{"formula": "NiSi3P4", "sg": "#121", "case": "at 300 kelvin", "xc": "r2SCAN", "median free path ℓ of the phonons that carry heat [nm]": 230, "median group speed of heat-conducting phonon modes [km/s]": 4.0, "median relaxation time of heat-carrying phonons [ps]": 54}
{"formula": "SnVO4", "sg": "#65", "case": "at 300 kelvin", "xc": "r2SCAN+U", "median free path ℓ of the phonons that carry heat [nm]": 34, "median group speed of heat-conducting phonon modes [km/s]": 4.1, "median relaxation time of heat-carrying phonons [ps]": 7.7}
{"formula": "MoO2F2", "sg": "#63", "case": "at 300 kelvin", "xc": "r2SCAN+rVV10", "median free path ℓ of the phonons that carry heat [nm]": 6.0, "median group speed of heat-conducting phonon modes [km/s]": 2.6, "median relaxation time of heat-carrying phonons [ps]": 1.6}
{"formula": "RhSeF", "sg": "#12", "case": "at 300 kelvin", "xc": "r2SCAN+rVV10", "median free path ℓ of the phonons that carry heat [nm]": 39, "median group speed of heat-conducting phonon modes [km/s]": 2.4, "median relaxation time of heat-carrying phonons [ps]": 15}